When Ga₄Ti₅ (P6₃/mcm) is calculated with DFT (r2SCAN), the formation energy per atom is -0.50 eV atom⁻¹.
When B2 ScZn (Pm-3m) is calculated with r2SCAN+rVV10, the magnetic moment per atom is 0.00 Bohr magnetons per atom.
When the (01-12) surface of MoB₃ (molybdenum triboride) (R-3m) is calculated with DFT (r2SCAN) (remark: on (01−12)), the r2SCAN H₂O(g) dissociative chemisorption barrier is 0.00 eV.
When the (100) surface of LaPd2Ge (Pnma) is calculated with DFT (r2SCAN), the work function Φ is 2.66 eV.
In experiments on InTe (I4/mcm), the formation enthalpy is -17.2 kcal/mol, or -0.373 eV/atom (298 K). We ran HSE06+D3 on InTe (indium monotelluride) (P6₃/mmc) and found that its formation energy per atom is -0.37 eV atom⁻¹.
We ran DFT (r2SCAN) on the (110) surface of In2GeS (I-42d) and found that its ΔE_ads of undissociated CH₄ at the r²SCAN level is -0.11 eV.
We ran r2SCAN+U on Y7AlCr8Te8O48 (P-1) and found that its maximum magnetic moment on an individual atom is 2.42 μB, its spontaneous magnetization is 0.00 T and its energy of the lowest non-ferromagnetic order relative to the ferromagnetic state is -5 meV per magnetic atom.
We ran DFT (r2SCAN) on the (010) B₂FeMn₂ surface (Cmmm) (slab: large) and found that its adsorption energy E_ads of O at the r2SCAN level is -1.421 eV.
We ran band alignment (HSE06, as a correction to r2SCAN) on the (110) Al₇GaLa₈O₂₄ surface (Pm-3m) and found that its barrier height for electron injection from InP (HSE06) is 2.09 eV, its hole barrier height Φ_h from InP (HSE06) is 1.41 eV and its limiting energy barrier from InP at the lowest-energy facet with the HSE06 hybrid functional is 1.41 eV.
We ran r2SCANh on CaV4O9 (P4/n) and found that its maximum magnetic moment on an individual atom is 0.69 μB, its spontaneous magnetization is 0.00 T and its energy of the lowest non-ferromagnetic order relative to the ferromagnetic state is -6 meV per magnetic atom.
We ran hybrid DFT (HSE06) on CsGeS₄Sm (P2₁2₁2₁) (remark: 4f levels left out) and found that its calculated energy band gap is 3.52 eV.
When CuLuO₂ (R-3m) is calculated with DFT (r2SCAN), the elongation of the equilibrium crystal habit is 1.53, the ECS flatness is 1, the area fraction of the dominant facet family in the Wulff shape is 83 %, the weighted surface energy γ̄ (Wulff shape) is 0.938 J/m2, the nanoparticle formation energy (size 5 nm) is -2.452 eV atom⁻¹ and the sphericity (Wulff construction) is 0.84.
When half-Heusler titanium nickel tin (face: (1 1 0)) is calculated with a search for surface states (r2SCAN), the calculated energy range of the band gap covered by surface states is 0.37 eV, the calculated extension of filled surface states into the gap from the valence band edge is 0.21 eV and the calculated extension of empty surface states into the gap from the conduction band edge is 0.16 eV.
We ran r2SCAN+rVV10 on C₁₂Fe₄GeO₁₂S₄ (P-1) and found that its mass density is 2.37 g/cm^3, its energy relative to competing phases is 307 meV per atom and its E_coh per atom is 5.61 eV atom⁻¹.
In the lab, La (P63/mmc) shows a work function of 3.3 eV (thermal work function). We ran DFT (r2SCAN) on the (100) fcc lanthanum surface (Fm-3m) and found that its work function Φ is 2.71 eV.
We ran hybrid DFT (HSE06) on AgInSTe (Cc) and found that its calculated energy band gap is 1.15 eV.